First-principles data

a-Ga-Zn-O (cation ratio Ga:Zn = 1:2), H atom (neighbours Zn at 1.78 Å (which has 4 O), Zn at 1.81 Å (3 O), Zn at 1.98 Å (4 O); nearest O at 2.46 and 2.54 Å) at interstitial H (charge 0; as H on metal; nearest metals Zn at 1.8 Å, Zn at 1.8 Å, Zn at 2.0 Å, Zn at 2.6 Å and Ga at 2.8 Å) / HSE06 on r²SCAN geometries (remark: a learned potential made the glass; the structure isn't a minimum in HSE06; this form is never the stable one in HSE06) / net s spin on the atom (in its PAW sphere): 0.185 electrons